Calculated properties

We ran LDA+U on monoclinic ScSbTi4O11 [Cm] (remark: doubtful: it includes the strain energy of another functional's geometry) and found that its formation energy referenced to the C2/m phases of Sc2Ti4O11 and Sb2Ti4O11 is 10.78 meV atom⁻¹.